Computed values

Task: estimate the rev-vdW-DF2 result for the band of the symmetric C-H stretch of CH3 bonded to Al (one mode per cell) at the reacting site after the step AlHMe2 → AlMe2* + H* on pristine Mo(110) (cell area 1.1 nm²) (remark: such values missed their lab check in r2SCAN+rVV10; the product may have lower forms).
Answer: harmonic vibrational frequency 2923 cm-1

Q: What does DFT-LDA give for polar orthorhombic (Pca21) Hf₀.₅Zr₀.₅O₂ with La on 3.12% of the cation sites and P on 3.12% of the cation sites (zero pressure, one Hf₁₅Zr₁₅LaPO₆₄ SQS) (remark: not checked against measurements)?
A: The a is 5.215 angstrom, the lattice parameter b is 5.009 angstrom and the lattice parameter c is 5.051 angstrom.

Q: What does r2SCAN meta-GGA give for W on Hf's site next to interstitial H in HfZrO4 [Pc] (net spin 1 μB at charge 0 and 2 μB at charge -1, in a metastable form at charge 0) (remark: the host also self-traps holes; such energies were too low in their lab check)?
A: The vertical emission energy for radiative hole capture at charge state -1 is 2.22 eV and the E_opt (vertical), hole photoionization to the valence band from charge 0 is 4.22 eV.

Task: estimate the HSE06 on r2SCAN+rVV10 geometries result for a free-standing (011) slab of polar orthorhombic (Pca21) HfO₂ with 8 cation layers (slab at +1.5% equibiaxial strain, polar axis along [001], coverage of 1 OH⁻ (positive face) and 1 H⁺ (negative face) per 38 Å²) (remark: not checked against measurements; the bare film is only metastable; sensitive to the arrangement of H).
Answer: IP − IP_bare (each from the bulk valence band edge and averaged over both faces) 0.53 eV

Task: estimate the HSE06 on r2SCAN geometries result for an O atom (bonded to 2 In and 2 Zn; 2.71 Å from the defect) at interstitial H (charge -1; as H on metal; nearest metals Zn at 1.7 Å, Zn at 1.8 Å, Zn at 1.9 Å, Zn at 2.4 Å and Ga at 3.1 Å) in amorphous indium gallium zinc oxide with an atomic ratio of In:Ga:Zn = 1:3:6 (remark: such values missed their lab check; a learned potential made the glass; usually not the lowest form at this charge; includes a lasting rearrangement of the glass).
Answer: ¹⁷O quadrupole coupling constant (C_Q) -3.22 MHz

Task: estimate the result of a mean-field microkinetic model on RPBE//rev-vdW-DF2 (worse than guessing on published processes) for thermal atomic layer deposition of nickel on Ni(111) from cyclopentadienylnickel nitrosyl, then O₂, then H₂ (doses: 10 Pa for 2 s then 100 Pa for 10 s then 100 Pa for 10 s, with 5 s purges) (remark: this model missed its lab check; the model has no sink for the precursor's carbon, so any that stays limits growth; no sign that the precursor is stable).
Answer: atomic layer deposition window, upper temperature (scanned 50–400 °C) 400 °C

Task: estimate the r2SCAN+rVV10 result for the reaction Ca* + F* + CH3OH(g) → Ca(OCH3)* + HF(g) at a top Ca atom (originally bonded to 7 F) on CaF2(111) (1.52 nm² cell) (remark: not checked against measurements).
Answer: reaction energy for uptake of the ligand 0.82 eV

Q: What does HSE06//r2SCAN+rVV10 give for silicon (110), monolayer hydrogen-terminated (one H per top Si atom), after 9.6 H per nm² are replaced by iodine (1.25 nm² surface cell) (remark: a rebuilt layer, which a real surface needn't reach; r2SCAN+rVV10 missed its lab check on level shifts)?
A: The E_vac(modified) − E_vac(unmodified), each relative to the potential deep in the slab is 0.68 eV.

Q: What does transition-state theory on r2SCAN+rVV10 give for the reaction SiH3* → SiH2* + H* (decomposition of an adsorbed fragment; the group's H moves to a surface Ge atom that is three or more bonds from its site, and its Si atom bonds to a surface Ge atom that is two bonds from its site) at the two atoms of one dimer (Ge-SiH3 and Sn-H) on otherwise adsorbate-free Ge(001)-(2×1) (2.56 nm² surface cell) (remark: this method missed its lab check on barriers; a bare dimer is flat rather than buckled in some state; a spin crossing wasn't calculated; a structure isn't fully relaxed)?
A: The lg(k/s⁻¹) at 300 °C is 2.9, the lg(k/s⁻¹) at 400 °C is 4.3 and the lg(k/s⁻¹) at 500 °C is 5.4.

Task: estimate the HSE06 hybrid DFT result for B on Si's site next to Mg on Si's site in 4H-SiC [P63mc] (4H polytype, charge -2, spin 1/2, on the quasi-cubic site of Si and the quasi-cubic site of Si, about C1 symmetry, nucleus: C with 1 B at 1.78 Å and 3 Si at 1.88 to 1.90 Å, 2.63 Å from the atom with the most spin).
Answer: principal ¹³C hyperfine coupling constant of smallest magnitude 45.2 MHz, A(¹³C) principal value (second largest in magnitude) 45.3 MHz, ¹³C hyperfine tensor eigenvalue with the largest absolute value 70.0 MHz and core-polarization contribution to the ¹³C isotropic hyperfine coupling constant -8.25 MHz

Q: What does r2SCAN meta-GGA give for an O atom (bonded to 1 In and 2 Ga; 3.70 Å from the defect) at an O vacancy (charge 0; the missing O was bonded to 2 In and 1 Ga; nearest metals Ga at 1.5 Å, In at 2.4 Å, In at 2.5 Å, Zn at 2.9 Å and Ga at 2.9 Å) in amorphous indium gallium zinc oxide with an atomic ratio of In:Ga:Zn = 2:3:1 (remark: such values missed their lab check; a learned potential made the glass)?
A: The ¹⁷O quadrupole coupling constant (C_Q) is 4.78 MHz and the quadrupole asymmetry parameter η is 0.31.

Q: What does r2SCAN meta-GGA give for a defect pair of Si substituting for Ge and Al substituting for Ge in α-quartz germanium(IV) oxide (charge -1, C1 symmetry, local vibrational mode: the 8th highest of 11, in a phonon gap) (remark: its lab check passed, but had no case like this)?
A: The isotopic shift Δν in the harmonic approximation (³⁰Si relative to ²⁸Si at the Si atom of the defect) is -2.2 cm-1.

Q: What does r2SCAN + transition-state theory give for O_i in a-In-Ga-O (In:Ga = 1:5) (site-averaged) (remark: a learned potential made the glass; not checked against measurements; it may sooner change its charge at most sites; a lower hop is often missed)?
A: The log10 of the O-O bond-switching rate per second to another O pair over the lowest barrier, charge 0, T = 100 °C is -0.5, the log10 of the O-O bond-switching rate per second to another O pair over the lowest barrier, charge 0, T = 250 °C is 3.4 and the log10 of the O-O bond-switching rate per second to another O pair over the lowest barrier, charge 0, T = 400 °C is 5.6.

Task: estimate the harmonic transition-state theory on RPBE//rev-vdW-DF2 result for the reaction Rh(Me-amd)(CO)2* → Rh(CO)2* + Me-amd* on Rh(111) (Me-amd: N,N'-dimethylacetamidinate) (remark: a ligand is bound by another atom than usual).
Answer: log₁₀ of the forward rate constant kf (s⁻¹) at 200 °C 8.5, log₁₀ of the forward rate constant kf (s⁻¹) at 300 °C 9.2, log₁₀ of the forward rate constant kf (s⁻¹) at 400 °C 9.6 and log10(k_rev/s⁻¹) at 300 °C, per site at unit coverages 6.2

Q: What does HSE06 on r2SCAN geometries give for an ordered alloy with C substituting for 1 of 8 Al atoms in aluminium nitride (AlN) [No. 186] (wurtzite-type Al₇CN₈, charge-neutral Cm cell, uniaxial tensile stress along [0001]) (remark: not checked against measurements; the cell distorts with no load, and only one orientation of that was followed; earlier instabilities weren't tested)?
A: The theoretical tensile strength (estimated at the strain of the r2SCAN stress peak) is 33.4 GPa.

Task: estimate the r2SCAN meta-GGA result for a Zn atom (bonded to 4 O; to 3 O without the defect; 3.93 Å from the defect) at an O vacancy holding one H (charge +1; as H on metal; the missing O was bonded to 2 Ga and 1 Zn; nearest metals Ga at 1.7 Å, Zn at 3.0 Å, Ga at 3.0 Å, Ga at 3.2 Å and Ga at 3.5 Å) in amorphous Ga-Zn oxide (Ga:Zn = 2:1) (remark: not checked against measurements; a learned potential made the glass; includes a lasting rearrangement of the glass; without the cell's charged background, about 0.2 eV higher per unit of positive charge; with the core hole its sign may differ).
Answer: Zn 1s BE shift (initial state only) vs. mean Zn BE of the defect-free film 0.01 eV and ΔEB(Zn 1s, initial state) with respect to the same site in the defect-free cell -0.33 eV

Task: estimate the r2SCAN+rVV10//rev-vdW-DF2 result for the RhCl₃* → RhCl₂* + Cl* step on a RhSi(011) surface (MnP type, b < a < c) terminated by Si and precovered with 12.6 Si atoms per nm² (surface cell area 1.58 nm²) (remark: the same calculation in rev-vdW-DF2 missed its lab check on clean surfaces' barriers; the surface itself rearranges; the layer rearranges into a higher form than its reference, and a lower one may exist; it may split as it lands; the search may have missed a lower arrangement of the layer; only an estimate, as no saddle converged).
Answer: activation barrier relative to the adsorbed reactant 0.40 eV

Task: estimate the GGA-PBEsol result for the band of the bend of OH bonded to Si (mixed with the Si-O stretch of OH bonded to Si; motion of the slab's own bonds; 2 modes per cell) at the reacting site before the step O-H* + SiMe3(NC4H8) → O-SiMe2(NC4H8)* + CH4 on hydroxylated α-cristobalite SiO₂(101) (single silanols, 4.9 OH/nm²) (cell area 1.6 nm²) (remark: not checked against measurements).
Answer: IR intensity per cell from the dynamic dipole normal to the surface 30 km/mol

Task: estimate the rev-vdW-DF2 on r2SCAN+rVV10 geometries result for one CO2 molecule in a-As₂Se₃ (at one supercell's bottleneck, with a closest O–As contact of 2.84 Å and its centre 1.16 Å from the nearest atom of the empty host) (remark: not checked against measurements; a learned potential made the glass).
Answer: activation energy for permeation, from the gas phase to the top of the easiest path through the glass 0.78 eV and bottleneck energy of the easiest diffusion path through the glass, relative to the most stable site 0.75 eV

Q: What does r2SCAN with semicore states give for an O atom (bonded to 3 In and 1 Ga at 2.02 to 2.16 Å) in amorphous indium-gallium oxide (3:1 In:Ga) (undefected host, quenched structure no. 8) (remark: such values missed their lab check; a learned potential made the glass)?
A: The ¹⁷O quadrupole coupling constant (C_Q) is -1.07 MHz.

Task: estimate the r2SCAN meta-GGA result for an O atom (bonded to 2 Ga and 1 Zn; 3.82 Å from the defect) at interstitial H (charge +1; as a hydroxyl; nearest metals Zn at 2.5 Å, In at 2.7 Å, Zn at 2.7 Å, In at 2.8 Å and In at 3.5 Å) in amorphous indium gallium zinc oxide with an atomic ratio of In:Ga:Zn = 2:1:2 (remark: not checked against measurements; a learned potential made the glass; includes a lasting rearrangement of the glass; without the cell's charged background, about 0.2 eV higher per unit of positive charge; with the core hole its sign may differ).
Answer: O 1s BE shift (initial state only) vs. mean O BE of the defect-free film 0.10 eV and ΔEB(O 1s, initial state) with respect to the same site in the defect-free cell 0.24 eV

Q: What does r2SCAN+rVV10 give for a shorted capacitor of tetragonal (P4mm) PbZr0.5Ti0.5O3 (001) between Ru(0001) electrodes (11 cation planes thick, ending in PbO, ordered alloy, hcp Ru strained to fit the film, single domain) (remark: not checked against measurements; an interface reacted)?
A: The out-of-plane electric field in the film (negative when opposite to the polarization) is 3.1 MV/cm.

Task: estimate the PBEsol ΔSCF on HSE06 geometries result for a Si atom (bonded to 4 O at 1.58 to 1.65 Å; 3.1 Å from the defect's centre; 6.1 Å into the amorphous SiO2 from the other interface) at an O vacancy (charge +2; 4.8 Å into the amorphous SiO2 from the interface) in a stack of amorphous Al2O3 on amorphous SiO2 (remark: atoms' shifts narrowly missed their lab check; one small model of the interface; atoms move off their sites; the frozen core made Si's shifts 12% too large in test molecules).
Answer: core-level shift (CLS) of Si 2p from its mean binding energy inside the pristine (defect-free) amorphous SiO₂ 1.02 eV, silicon 2p chemical shift excluding final-state screening, referred to the average photoemission line inside the amorphous SiO₂ film without the defect 0.99 eV and core-hole screening part of the silicon 2p XPS peak shift from the mean position inside the defect-free amorphous SiO₂ layer 0.03 eV

Task: estimate the ωB97M-V/SMD//B3LYP-D4 result for the aqueous cleavage of the Si-O bond of Si(C(CH3)3)(CH3)2-OSiH3 (a cluster model of a silylated oxide or low-k film) by HF with H3O⁺ (1 M pre-complexed etchant, +3 explicit H2O, direct reaction, no adduct formed) (remark: this method missed its lab check).
Answer: gas-phase electronic energy component of the Gibbs free energy of activation at 25 °C -25.5 kJ/mol, implicit solvation term in ΔG‡ (25 °C) 58.2 kJ/mol, ZPE correction to the activation free energy at 25 °C 10.4 kJ/mol, thermal enthalpy contribution to ΔG‡ at 25 °C 0.3 kJ/mol and activation entropy term −TΔS‡ at 25 °C 55.9 kJ/mol

Q: What does HSE06 on r2SCAN geometries give for a Ga atom (bonded to 4 O; 3.26 Å from the defect) at an O vacancy holding one H (charge +1; as H on metal; the missing O was bonded to 4 In; nearest metals In at 2.0 Å, In at 2.2 Å, In at 2.2 Å, In at 2.3 Å and Ga at 3.3 Å) in amorphous indium gallium zinc oxide with an atomic ratio of In:Ga:Zn = 3:2:1 (remark: such values missed their lab check; a learned potential made the glass)?
A: The ⁷¹Ga quadrupole coupling constant (C_Q) is -19.4 MHz.

Q: What does r2SCAN meta-GGA give for a defect pair of Zn substituting for Ga and Be substituting for Ga in gallium mononitride (GaN) (total magnetic moment 0 μB for q = 0 and 1 μB for q = -1) (remark: one charge is never the lowest (negative U); one charge would lose its carrier to a band; this method missed its lab check)?
A: The (0/1-) defect level above the top of the valence band is -0.46 eV and the (0/1-) defect level below the bottom of the conduction band is 2.83 eV.

Task: estimate the HSE06 hybrid DFT result for interstitial Au in corundum-type gallium sesquioxide (remark: a lower state may be missing; spin-orbit coupling matters here, and is left out; less sure for a partly filled d or f shell; a charge may not be stable; the host's gap may be too narrow; the guest may have taken a host atom's site; this method missed its lab check).
Answer: (3+/2+) defect level above the top of the valence band 2.30 eV, (3+/2+) defect level below the bottom of the conduction band 2.34 eV, (2+/1+) defect level above the top of the valence band 2.50 eV and (2+/1+) defect level below the bottom of the conduction band 2.13 eV

Q: What does HSE06 ΔSCF give for a Ga atom (bonded to 1 H at 1.67 Å and 3 N at 1.92 to 1.93 Å; bonded to the added H; 0.9 Å into the GaN from the interface at the Ga face (0001) of GaN) at an N vacancy with added H (charge 0; 0.9 Å into the GaN from the interface at the Ga face (0001) of GaN) in a stack of pseudomorphic Al0.25Ga0.75N on GaN(0001) (remark: atoms' shifts narrowly missed their lab check; one small model of the interface; the alloy is an ordered stand-in)?
A: The change in the same atom's Ga 2p binding energy on introducing the defect is 0.33 eV.

Q: What does r2SCAN+rVV10//rev-vdW-DF2 give for SiH₂I₂ adsorbed on Si-terminated CoSi₂(111) precovered with 0.7 iPr-dad per nm² (1.49 nm² cell, iPr-dad: 1,4-diisopropyl-1,4-diazabutadiene) (remark: the same calculation in rev-vdW-DF2 missed its lab check on clean surfaces)?
A: The binding energy to the surface (negative if bound) is -0.66 eV.

Task: estimate the r2SCAN meta-GGA result for an ordered alloy with Zn substituting for 1 of 16 Ge atoms in germanium (Ge) [No. 227] (charge-neutral Ge₁₅Zn cell with F4̄3m symmetry).
Answer: lattice constant a_avg expressed for the parent unit cell 5.678 angstrom

Q: What does harmonic transition-state theory on r2SCAN+rVV10//rev-vdW-DF2 give for the reaction Ir(acac)(CO)2* → Ir(CH3C(O)CC(CH3)O)(CO)2* + H* on Ir(111) precovered with 3.7 NH per nm² (1.61 nm² cell, acac: acetylacetonate) (remark: the same calculation in rev-vdW-DF2 missed its lab check on clean surfaces' barriers; the layer has a lower arrangement that the search missed; the barrier may be far too high, as the path may not begin at the reactant's lowest pose; the search may have missed a lower arrangement of the layer; may be too fast, as any rise to the separated fragments isn't counted)?
A: The log₁₀ of the forward rate constant kf (s⁻¹) at 200 °C is 3.4, the log₁₀ of the forward rate constant kf (s⁻¹) at 300 °C is 5.0, the log₁₀ of the forward rate constant kf (s⁻¹) at 400 °C is 6.1 and the log10 of the reactive sticking coefficient at 300 °C, neglecting site blocking by the layer is 0.0.

Task: estimate the transition-state theory on RPBE//r2SCAN+rVV10 result for the reaction SiH3* → SiH2* + H* (decomposition of an adsorbed fragment; the group's H moves to a surface Ga atom that is two bonds from its site, and its Si atom bonds to a surface As atom that is three or more bonds from its site) at two bonded surface atoms (Ga-SiH3 and As-H) on GaAs (110) surface, otherwise clean (1.35 nm² surface cell) (remark: r2SCAN+rVV10 missed its lab check on barriers).
Answer: lg(k/s⁻¹) at 400 °C 4.0, lg(k/s⁻¹) at 550 °C 5.4 and lg(k/s⁻¹) at 700 °C 6.4